[LC-ωPBE-D3(BJ)/SMD//B3LYP-D4] Si–C scission (cluster: Si(CH3)(OH)2-CH3, model for: low-k SiCOH, etchant: aq. F⁻), 3 further explicit waters, etchant at 1 mol/L, associative path (remark: this method missed its lab check): free energy of the pre-reaction complex with respect to the isolated reactants at 25 °C = 28.0 kJ mol⁻¹, ΔG‡(TS1) vs. separated reactants (Si–F formation, 25 °C) = 88.0 kJ mol⁻¹, ΔG(separated reactants → intermediate adduct) at 25 °C = 71.0 kJ mol⁻¹, free energy of the second transition state (Si–C bond breaking and hydrogen transfer) relative to the isolated reactants at 25 °C = 183.6 kJ mol⁻¹, product-complex free energy at 25 °C, referenced to the free reactants = -50.3 kJ mol⁻¹
[r2SCAN+rVV10] Sn-doped BaZrO3 perovskite (2 Sn replacing Zr per 8 f.u.), one quasi-random cell, stress-free, space group P4/mmm, pseudocubic axes a ≤ b ≤ c (remark: not checked against measurements; its symmetry isn't settled): lattice parameter along the a axis = 4.172 Å, length of lattice vector b = 4.172 Å, unit-cell edge length c = 4.185 Å, cell volume divided by the number of formula units = 72.84 Å3, average bond angle at the anions bridging octahedra = 180.0 °
[harmonic transition-state theory on optB88-vdW//rev-vdW-DF2] reaction CoCp(CO)2* → CoCp(CO)* + CO* on Co/Si-terminated CoSi(100) precovered with 5.1 CH3 per nm², 1.56 nm² cell (remark: the same calculation in rev-vdW-DF2 missed its lab check on clean surfaces' barriers; may be too fast, as any rise to the separated fragments isn't counted): log10 kf(200 °C) in s⁻¹ = 2.4, log10 kf(300 °C) in s⁻¹ = 4.3, log10 kf(400 °C) in s⁻¹ = 5.7, log₁₀ of the reaction probability per gas-surface collision at 300 °C, without blocking by the layer = 0.0
[HSE06] unsaturated bond on a Ga atom bonded to three N atoms, close to the interface of Si3N4 on GaN(1-100), 0.6 Å into the GaN from interface 1 (remark: one site in one model; this method missed its lab check): Fermi contact coupling of 69Ga at the atom carrying the most spin, charge state 0 = 3910.0 MHz